- polar orthorhombic (Pca21) HfO2 with Al on 6.25% of the cation sites and compensating vacancies on 1.56% of the O sites, zero pressure, one Hf30Al2O63 SQS: HSE06 on r2SCAN+rVV10 geometries (remark: not checked against measurements) computed band gap (counting any defect levels) 5.4 eV
- layered hexagonal (held flat) AlN with Sc on 8.33% of the cation sites, clamped to the wurtzite phase's (0001) plane at -2% biaxial strain, one quasi-random Al44Sc4N48 cell: HSE06 on r2SCAN+rVV10 geometries (remark: this method missed its lab check) computed band gap (counting any defect levels) 3.9 eV
- wurtzite AlN with Be on 12.5% of the cation sites and Si on 12.5% of the cation sites, stress-free, one quasi-random Al36Be6Si6N48 cell: HSE06 on r2SCAN+rVV10 geometries (remark: this method missed its lab check) computed band gap (counting any defect levels) 5.0 eV
- (100) 180° DW in polar Pca21-phase Hf0.5Zr0.5O2, with the tetragonal pattern kept and the polar layers shifted by half a cell, cations ordered in planes that alternate along c, at -3% biaxial strain across the polar axis: r2SCAN+rVV10 (remark: not checked against measurements) computed band gap (of a single domain, on the supercell's k-mesh) 4.5 eV, computed band gap (with the walls, on the supercell's k-mesh) 4.4 eV, valence band edge relative to a single domain's 0.04 eV, conduction band edge relative to a single domain's -0.02 eV